First-principles data

According to r2SCAN+D3(BJ)-ATM, Rb2PdF3Cl [Amm2] (remark: doubtful) has a me* of 2.04 mₑ. According to TASK, Li2CuAs [F-43m] (remark: doubtful) has a me* of 0.26 mₑ. According to TASK, MgBi2Te4 [R-3m] has a me* of 0.21 mₑ. According to DFT-PBEsol, RbTlGeCl5Br [Imm2] has a me* of 0.43 mₑ. At the DFT (LDA) level, Mg4Hg2Te3S3 [P1] shows a me* of 0.14 mₑ. At the DFT (LDA) level, Sr2CaI6 [P-62m] shows a me* of 0.43 mₑ. At the DFT-r2SCAN level, Sr4Sb2O [I4mm] shows a me* of 0.24 mₑ. At the DFT-PBEsol level, KSnH [P21/m] shows a me* of 0.13 mₑ.